Crystal & Space group & Theory & Cell volume per atom [A^3/atom] \\
\hline
tetragonal SnGe$_4$Te$_5$ & #87 & r2SCAN+rVV10 & 27.3 \\